DFT results

beta-silicon carbide, gold atom occupying a silicon lattice site (Au_Si), 3C polytype, charge 0, spin 3/2, about Td symmetry by PBEsol on HSE06 geometries -> total spin population on the Au atoms 0.53 electrons, total spin population on the C atoms 2.06 electrons, total spin population on the Si atoms 0.40 electrons
gas-phase protolysis SiH(N(CH3)2)3 + CH3OH → Si(N(CH3)2)3(OCH3) + H2 by transition-state theory with Eckart tunneling on PW6B95-D3(BJ)//ωB97X-D3(BJ) (remark: the same calculation in ωB97M-V missed its lab check on rates) -> log10(k∞/cm³ molecule⁻¹ s⁻¹) at 100 °C -32.6, log10(k∞/cm³ molecule⁻¹ s⁻¹) at 200 °C -28.9, log10(k∞/cm³ molecule⁻¹ s⁻¹) at 300 °C -26.5, log10(k∞/cm³ molecule⁻¹ s⁻¹) at 400 °C -24.7
W substituting for Ti at the (131) twin boundary in C54 TiSi₂, 2.74 solute atoms per nm², with a the shortest axis and c the longest by LAK + Landauer transport (remark: the same calculation in r2SCAN missed its lab check on pure metals' clean boundaries; the solute hardly binds there; the solute's site lies off the boundary plane; may not be converged) -> excess specific resistance relative to the clean boundary 0.64 fΩ m², resistance-area product 2.55 fΩ m², mean electron reflectance 61.5 %, Landauer conductance per unit area 0.2415 ×10¹⁵ S/m²
solid Fe(C8H15N2O)2 (C8H15N2O has SMILES CC([O-])=C(C)N=NC(C)(C)C), molecular crystal, space group P21, 6 formula units per primitive cell by rev-vdW-DF2 -> D_calc 1.302 g/cc, unit cell dimension along the unique axis 8.037 Å
GaAlAs₂ (space group P-4m2) in which Zn replaces 6.25% of the Ga atoms (6.8×10²⁰ cm⁻³), ordered alloy, periodic array of neutral dopants, at the undoped r2SCAN lattice, site symmetry -42m by r2SCAN (remark: not checked against measurements) -> mean radius R1 of the first coordination shell of Zn 2.447 Å, Zn offset from the regular lattice position 0.00 Å, average bond length of the replaced host atom before doping 2.460 Å
hexagonal lanthanum oxide (space group P-3m1), vanadium atom occupying a lanthanum lattice site, charge +1, spin 1/2, about Cs symmetry, nucleus: La with 7 O at 2.36 to 2.64 Å, 4.0 Å from the atom with the most spin, mean of 2 alike by HSE06 (remark: hardly checked against measurements for such a metal; the isotropic part lacks core polarization) -> A_iso(¹³⁹La) -1.29 MHz, ¹³⁹La dipolar hyperfine term A_dip (A∥ = A_iso + 2A_dip) -0.38 MHz
alpha-germanium selenide (space group Pnma), silver in an interstitial position (Agᵢ) by DD-RSH-CAM (remark: a lower state may be missing; this method missed its lab check) -> highest stable charge state 1 e, lower limit of the stable charge states -1 e
zinc-blende cadmium telluride, defect pair of a silver atom occupying a cadmium lattice site and a chlorine atom occupying a tellurium lattice site (Ag_Cd–Cl_Te), charge 0, atom: Cl with 3 Cd at 2.75 to 2.76 Å, part of the defect by PBEsol ΔSCF on r2SCAN geometries (remark: such values missed their lab check, which had only other elements) -> Cl 2p core-level binding energy shift relative to substitutional Cl on the Te site in charge state +1 -0.25 eV
Ni₃Si (trinickel silicide) (space group Pm-3m), beryllium atom occupying a nickel lattice site (Be_Ni) by PBEsol on r2SCAN geometries (remark: not checked against measurements) -> solution energy of Be relative to bulk Be and bulk Ni -0.23 eV
anatase TiO2 with 1 Ga for Ti and 1 V for Ti in 16 formula units, lowest arrangement found, stress-free, space group P1, the ideal anatase cell's axes a ≤ b by LDA (remark: not checked against measurements) -> a 3.728 Å, unit-cell edge length b 3.741 Å, cell length c 9.472 Å, volume per formula unit 33.02 Å^3, maximum deviation of the cell angles from 90° 0.3 deg
calcium- and titanium-codoped wurtzite GaN, with 16.7% and 16.7% of cation sites occupied, respectively, (0001) film at 0% biaxial strain, one quasi-random Ga32Ca8Ti8N48 cell, uniform polarization reversal through the layered hexagonal structure by r2SCAN+rVV10 -> mean anion–cation relative displacement 1.223 Å, average dynamical charge per anion along the switching path -3.04 e
Si on W's site beside a vacancy of S in free-standing monolayer 2H-WS2 by dielectric-dependent range-separated hybrid r2SCAN (remark: such values missed their lab check) -> E(+1/0) - E_VBM 0.56 eV, E_CBM - E(+1/0) 2.37 eV, charge-state transition energy E(+1/0) on the absolute vacuum scale -5.87 eV, E(0/-1) - E_VBM 1.87 eV, E_CBM - E(0/-1) 1.06 eV, charge-state transition energy E(0/-1) on the absolute vacuum scale -4.56 eV
SrO-terminated tetragonal SrTiO₃(001), initially bare, with 2.5 O per nm² each replaced by 2 F, 1.21 nm² cell by HSE06//r2SCAN+rVV10 -> ΔV_vac relative to the unmodified surface, referenced to the bulk-like potential in the slab interior 1.98 eV
clean Ru(0001) surface, band of the in-plane vibration of H bonded to three Ru (the lower in wavenumber of 2 such; one mode per cell) at the reacting site after the step C5H5* → C5H4* + H* (earlier: Cp is adsorbed alone), 1.0 nm² cell by rev-vdW-DF2 (remark: such values missed their lab check in r2SCAN+rVV10; the product may have lower forms) -> harmonic frequency 701 cm-1
wurtzite ZnO with 8.33% Ca on the cation sublattice, (0001) film at +1% biaxial strain, one quasi-random Zn44Ca4O48 cell, lowest unconstrained path found for polarization reversal in 48 formula units by HSE06 on r2SCAN+rVV10 geometries -> theoretical band gap (at the transition state) 2.80 eV
(101) surface of α-cristobalite SiO₂ with a single-silanol density of 4.9 nm⁻², etch step (*CH2)(*O)2SiF + HF(g) + NH3(g) → (*CH2)(*O)SiF2 + *OH + NH3(g) (HF breaking the Si-O back bond, with NH3 as the proton's relay; CH2 in place of one of the site's O neighbours), 1.63 nm² cell by rev-vdW-DF2//r2SCAN+rVV10 (remark: not checked against measurements; a proton is already shared or passed in the adsorbed state) -> simultaneous adsorption energy of both reactant molecules (below zero when bound) -1.79 eV
the reaction Al(C2H5)3Br* → Al(C2H5)2Br* + C2H5* on Al-terminated D023-ZrAl3(110) by harmonic transition-state theory on rev-vdW-DF2 (remark: this method missed its lab check on barriers) -> base-10 logarithm of the forward reaction rate constant in s⁻¹ at 200 °C 9.1, base-10 logarithm of the forward reaction rate constant in s⁻¹ at 300 °C 9.7, base-10 logarithm of the forward reaction rate constant in s⁻¹ at 400 °C 10.2, log10 of the reverse reaction rate per site in s⁻¹ at unit coverages and 300 °C 3.6
beryllium-doped GaSb (F-43m) with a dopant concentration of 5.5×10²⁰ atoms/cm³ (3.12% of the gallium replaced), periodic array of neutral dopants, at the undoped r2SCAN+rVV10 lattice, no spin-orbit coupling by r2SCAN (remark: not checked against measurements) -> dopant-induced VB edge shift (host-core reference) 0.041 eV, Bloch character retained by the valence band edge 99 %, Be-projected weight of the valence-band edge 0.5 %, doping-induced conduction band edge shift (aligned at the host cores) 0.081 eV, Bloch spectral weight of the CB edge 98 %, fraction of the conduction band edge state on beryllium 0.4 %
monoclinic gallium oxide, bismuth atom occupying a gallium lattice site (Bi_Ga), octahedral Ga site, neutral, averaged over directions by PBEsol (partly with r2SCAN force constants) + T-matrix and Boltzmann transport (remark: the same calculation in r2SCAN missed its lab check) -> κL at 300 K with 1 × 10¹⁷ defects/cm³ 16.9 W m-1 K-1, lattice thermal conductivity (LTC) with 1 × 10^18 defects/cm^3 at T = 300 K 16.8 W m-1 K-1, κph (T = 300 K, n_def = 1 × 10¹⁹ cm⁻³) 15.6 W m-1 K-1, 300 K lattice thermal conductivity at a defect density of 1E20 cm-3 11.0 W m-1 K-1, kL (300 K, defect conc. 1e21 cm⁻³) 5.01 W m-1 K-1
diamond-cubic germanium, defect pair of substitutional sulfur and oxygen in an interstitial position (S_Ge–Oᵢ), in its lowest form at each charge by DD-r2SCAN -> trace of the relaxation volume tensor for q = +2, EF at the VBM 16.7 Å^3, Ω_rel for q = +2 with EF at the conduction-band minimum 32.2 Å^3, (dE_f/dε_∥)_min over orientations, (001) biaxial strain, tension positive, q = +2, EF = E_VBM -103 meV/%, max. slope of formation energy vs. (001) biaxial tensile strain across orientational variants of the defect, q = +2, EF = VBM -99 meV/%, dE_f/dε for uniaxial stress ∥ [110] (ε > 0 in tension, q = +2, EF = E_VBM, min. over orientations) -89 meV/%, strain coefficient of the formation energy (tension positive) for uniaxial loading along [110] with free lateral relaxation, most positive over orientations, charge +2, Fermi level at EV -7 meV/%
(0001) surface of fluorinated α-Al₂O₃, 10.2 F atoms/nm², reaction Al* + 3 F* + Si(CH3)3(OCH3)(g) → Al vacancy + AlF2(OCH3)(g) + SiF(CH3)3(g) at a top Al atom (originally bonded to 3 F and 3 O), in a rebuilt form of the surface, 1.37 nm² cell by r2SCAN+rVV10 (remark: this method missed its lab check on which materials etch; the surface has many rebuilt forms, and lower ones may exist) -> energy of the overall reaction per atom removed 4.74 eV
rhombohedral lanthanum aluminate, migration of the silicon interstitial, path: the lowest for long-range travel, charge 0 by HSE06 (remark: rough, as the host's stress is far from linear; depends on the cell's size; a rival form or path lies close; not checked against measurements) -> activation volume for migration (positive when the barrier increases with pressure) 13.6 Å^3, dE_m/dε for in-plane biaxial strain, (001) plane (ε > 0 in tension) -330 meV/%, minimum strain derivative of the migration barrier over orientations, uniaxial stress along [100] (tensile strain positive) -260 meV/%, upper limit over orientations of the slope of hopping barrier versus tensile strain, uniaxial loading along [100] 107 meV/%
AlN in the wurtzite structure with 12.5% Mg and 12.5% Hf cation substitution and with doped and dopant-free cation planes alternating along c, stress-free, Al36Mg6Hf6N48 cell, uniform polarization reversal through the layered hexagonal structure by PBEsol (remark: not checked against measurements) -> activation barrier for ferroelectric switching 113.7 meV per formula unit, energy of the switched state relative to the initial state, with the dopant sites unchanged -0.1 meV per formula unit, c-axis spontaneous polarization, half the polarization change on switching 122.8 μC/cm2
Si-C bond oxidation of SiF₃-CH₂SiH₃ (cluster model for SiC or SiCO) by aqueous H₂SO₅, 3 further explicit waters, etchant at 1 mol/L, its parts already together, multistep oxidation by ωB97M-V/C-PCM//B3LYP-D4 (remark: this method missed its lab check; B3LYP-D4 and ωB97M-V disagree, so the saddle may be misplaced; probably too high, as this functional overestimates saddles with a long O-O bond) -> Δ‡G at 25 °C (greatest increase from the reactants or any preceding local minimum) 167.6 kJ mol⁻¹, log10(k_Eyring/s⁻¹) per bond at 25 °C with 1 mol/L pre-associated etchant -16.6